cubic Laves phase ZrNi2 | PW91 | mean density of states in a window of roughly ±0.2 eV centred on E_F: 1.047 states/eV per atom